DFT results

| Compound | Symmetry | Case | Method | Remark | Result | experimental value |
|---|---|---|---|---|---|---|
| BaMn₂Ru₄O₁₁ | Cc | - | r2SCAN+U | the magnetic order is undecided | net magnetization 0.00 μ_B/atom | - |
| TiSi₂O₆ | C2/c | - | r²SCAN | - | lattice thermal conductivity along the a axis at 300 K from the Boltzmann transport equation with r2SCAN 8.87 W/(m·K); b-axis κ_l at T = 300 K obtained by solving the BTE with the r²SCAN functional 9.14 W/(m·K); c-axis lattice thermal conductivity at 300 K from the Boltzmann transport equation with r2SCAN 13.74 W/(m·K); Λ_50 at 300 K (phonon BTE, r2SCAN) 33.0 nm; κ_L (avg., isotopically pure, 300 K, r2SCAN-BTE) 10.61 W/(m·K); four-phonon contribution to the total scattering rate of heat-carrying phonons at 300 K (BTE, r2SCAN) 11.6 % | - |
| NbW | Cmmm | - | Eliashberg theory (on r2SCAN's linear response, with PBEsol's spin-orbit correction) | - | linear specific heat coefficient γ_el (r2SCAN, incl. any SOC correction) 3.33 mJ/(mol K²); r2SCAN superconducting critical temperature from the anisotropic Eliashberg equations with any spin–orbit coupling (SOC) correction applied 0.0 K; electron-phonon coupling strength from r²SCAN with any correction for spin-orbit interaction 0.29; T_c from the isotropic Eliashberg equations using r2SCAN with any SOC correction applied 0.0 K; electron–phonon coupling constant times mean square phonon energy 140 meV²; ω_log (r2SCAN, with any SOC correction) 19.1 meV | - |
| ZrRuSi | P6̄2m | - | r²SCAN | - | modulus of rigidity 108 GPa; Young's modulus (Y) 275 GPa | - |
| Mg4CdSe5 | P3m1 | temperature: 300 | HSE | - | BTE-predicted c-direction phonon thermal conductivity κ_ph at 300 K in HSE06 4.54 W/(m·K) | - |
| Mg2ZrSn | P4/nmm | - | r2SCAN, for the best-conducting or the mean polarisation | above a zero of ε1 at 1.10 eV that is too damped to count | first plasmon energy E_p (best-conducting or mean polarisation) 14.12 eV | - |
| InSbSe | Pnma | - | HSE06+D3 | relaxed again to a volume 9% smaller than its try's, with a line 72% as strong at 153 cm⁻¹ | frequency of the highest-intensity Raman-active mode at the HSE06 level 185 1/cm | - |
| ScTiB₄ | P6/mmm | - | r²SCAN | - | ΔE_f -1.01 eV per atom | - |
| Au₃AsTe₄ (010) surface | Pmn2₁ | - | r2SCAN+rVV10 | - | workfunction 4.79 eV | - |
| Fe₉O₁₀ | P1̄ | - | HSE | - | maximum local magnetic moment 3.94 Bohr magnetons; magnetic polarization J 0.00 T; ferromagnetic stabilization energy relative to the lowest competing magnetic order -33 meV per magnetic atom | Fe0.9O (alloy, Fm-3m): saturation magnetisation 0.276 T (low temperature, anomalous ferromagnetic-like off-stoichiometric sputtered film, antiferromagnetic in bulk, SQUID magnetometry) |
| C14 Laves phase NbFe2 | P63/mmc | - | r²SCAN | - | modulus of rigidity 94 GPa; Young's modulus (Y) 238 GPa | - |
| InAl₇N₈ | Cm | - | HSE | - | average volume per atom 10.9 A^3/atom | - |
| Ag3Al | R3 | - | r2SCAN, from the Fermi surface | - | average Drude plasma frequency 3.53 eV | - |
| SrCa2CdO4 | R-3m | - | r²SCAN | - | net magnetization 0.00 μ_B/atom | - |
| Na₂MgGeO₄ | Pc | temperature: 300, mass of: Ge, mass: 164.6 | Boltzmann equation in the hybrid HSE06, with Ge's mass set to 164.6 | - | wave-like tunneling fraction of κ_L at 300 K from the HSE06 Boltzmann transport equation with one element's atomic mass altered 5.00 %; four-phonon scattering fraction for heat-carrying phonons at 300 K (BTE, HSE06, one element's mass changed) 6.0 %; median mean free path for heat conduction at 300 K from the phonon Boltzmann equation with HSE06 and a modified mass for one element 65.8 nm; κ_lat(300 K) along the a axis from the BTE with HSE06 force constants and mass substitution on one element 7.15 W/(m·K); b-axis lattice thermal conductivity κ_lat at 300 K with mass substitution on one element (HSE06, phonon BTE) 6.09 W/(m·K); κ_lat,c (300 K, BTE, HSE06, mass substitution on one element) 7.66 W/(m·K) | - |
| Cu₂InBSe₄ | I4̄ | - | HSE | - | ΔE_f -0.39 eV per atom | - |